Calculated properties

one Hf atom on a free-standing octahedral (1T) ZrS2 monolayer missing one S atom from its upper face; rev-vdW-DF2 on r2SCAN+rVV10 geometries (remark: the same calculation in r2SCAN+rVV10 missed its lab check; a lower state that displaces an atom of the sheet isn't counted; a site away from the opening is lower); depth of the deepest binding site below the free-atom energy (positive if bound) 5.71 eV; most favorable site energy, adatom on the perfect sheet as reference -0.10 eV
Pt single atom on free-standing 1L h-BN with a four-atom vacancy cluster (one N plus three neighbours) whose 6 rim atoms are substituted by O; RPBE on r2SCAN+rVV10 geometries (remark: the same calculation in r2SCAN+rVV10 missed its lab check); depth of the deepest binding site below the free-atom energy (positive if bound) 0.41 eV; transition-state energy for penetration relative to the free atom 0.76 eV; most favorable site energy, adatom on the perfect sheet as reference 0.62 eV; transition-state energy of through-layer migration, adatom on the pristine layer as reference 1.79 eV
cubic copper (Fm-3m), substitutional-interstitial Mn-C pair (Mn on the Cu site), 108-site supercell; PBEsol on rescaled r2SCAN geometries (remark: not checked against measurements); maximum binding energy among the configurations examined (attraction positive) 0.713 eV
one Mn atom on a free-standing octahedral (1T) SnS2 monolayer missing one S atom from its upper face; r2SCAN+rVV10 (remark: this method missed its lab check; a lower state that displaces an atom of the sheet isn't counted); depth of the deepest binding site below the free-atom energy (positive if bound) 4.31 eV; energy at the most stable site relative to bulk Mn -0.85 eV; most favorable site energy, adatom on the perfect sheet as reference -1.03 eV
single Zn atom on freestanding pristine monolayer MoS2 in the 1H phase; RPBE on r2SCAN+rVV10 geometries (remark: the same calculation in r2SCAN+rVV10 missed its lab check); depth of the deepest binding site below the free-atom energy (positive if bound) -0.15 eV; transition-state energy for penetration relative to the free atom 6.22 eV
one Ag atom on free-standing monolayer 1T-ZrS2 with two S vacancies, one in each face and as close as they can be; HSE06+rVV10 on r2SCAN+rVV10 geometries (remark: the same calculation in r2SCAN+rVV10 missed its lab check; the empty opening is metastable); depth of the deepest binding site below the free-atom energy (positive if bound) 2.78 eV; transition-state energy for penetration relative to the free atom -1.43 eV; most favorable site energy, adatom on the perfect sheet as reference -1.22 eV; transition-state energy of through-layer migration, adatom on the pristine layer as reference 0.13 eV
single Sn atom on unsupported 1H-phase MoS2 monolayer with a Mo vacancy and three of the S atoms bonded to it also missing, cut from the upper face; HSE06+rVV10 on r2SCAN+rVV10 geometries (remark: the same calculation in r2SCAN+rVV10 missed its lab check); depth of the deepest binding site below the free-atom energy (positive if bound) 3.42 eV; transition-state energy for penetration relative to the free atom -2.95 eV; most favorable site energy, adatom on the perfect sheet as reference -2.27 eV; transition-state energy of through-layer migration, adatom on the pristine layer as reference -1.79 eV
one Nb atom on a free-standing octahedral (1T) ZrS2 monolayer missing one S atom from its upper face; RPBE on r2SCAN+rVV10 geometries (remark: the same calculation in r2SCAN+rVV10 missed its lab check); depth of the deepest binding site below the free-atom energy (positive if bound) 5.09 eV; transition-state energy for penetration relative to the free atom -3.18 eV; most favorable site energy, adatom on the perfect sheet as reference -0.17 eV; transition-state energy of through-layer migration, adatom on the pristine layer as reference 1.74 eV
single K atom on a freestanding hexagonal-phase SiO2 bilayer, pristine; RPBE on r2SCAN+rVV10 geometries (remark: the same calculation in r2SCAN+rVV10 missed its lab check); depth of the deepest binding site below the free-atom energy (positive if bound) 0.08 eV; transition-state energy for penetration relative to the free atom 1.51 eV
Ag single atom on free-standing 1L 1H-MoS2 with an opposite-face S divacancy at minimum separation, at 4% biaxial tensile strain; rev-vdW-DF2 on r2SCAN+rVV10 geometries (remark: the same calculation in r2SCAN+rVV10 missed its lab check); depth of the deepest binding site below the free-atom energy (positive if bound) 2.56 eV; transition-state energy for penetration relative to the free atom -0.65 eV; most favorable site energy, adatom on the perfect sheet as reference -1.83 eV; transition-state energy of through-layer migration, adatom on the pristine layer as reference 0.08 eV
single Ru atom on freestanding pristine monolayer WSe2 in the 1H phase; HSE06+rVV10 on r2SCAN+rVV10 geometries (remark: the same calculation in r2SCAN+rVV10 missed its lab check); depth of the deepest binding site below the free-atom energy (positive if bound) 1.95 eV; transition-state energy for penetration relative to the free atom -0.17 eV
one W atom on free-standing monolayer GaSe with one Se vacancy in the upper face; RPBE on r2SCAN+rVV10 geometries (remark: the same calculation in r2SCAN+rVV10 missed its lab check); depth of the deepest binding site below the free-atom energy (positive if bound) 5.66 eV; transition-state energy for penetration relative to the free atom -0.76 eV; most favorable site energy, adatom on the perfect sheet as reference -5.05 eV; transition-state energy of through-layer migration, adatom on the pristine layer as reference -0.15 eV